{"compound": "HgPbSe₂Te₂Zn₂", "space_group": "Cm", "method": "DFT-HSE06", "CBM effective mass [mₑ]": 0.42}
{"compound": "B₅N₃P₂", "space_group": "Imm2", "method": "DFT-HSE06", "CBM effective mass [mₑ]": 0.39}
{"compound": "silver thiophosphate (Ag₃PS₄)", "space_group": "P4̄3m", "method": "r2SCAN-L", "CBM effective mass [mₑ]": 0.37}
{"compound": "barium indium phosphide (BaIn₂P₂)", "space_group": "R3̄m", "method": "DFT-r2SCAN", "CBM effective mass [mₑ]": 0.08}
{"compound": "Cu₂S₃SeSiZn", "space_group": "Cm", "method": "r2SCAN+SOC", "CBM effective mass [mₑ]": 0.21}
{"compound": "MgZn4SSe4", "space_group": "R3m", "method": "DFT-r2SCAN", "CBM effective mass [mₑ]": 0.16}
{"compound": "Be2SiGeP3Sb", "space_group": "P1", "method": "SCAN", "CBM effective mass [mₑ]": 0.28}
{"compound": "Be3Zn2Se2Te3", "space_group": "R3m", "method": "DFT-HSE06", "CBM effective mass [mₑ]": 0.21}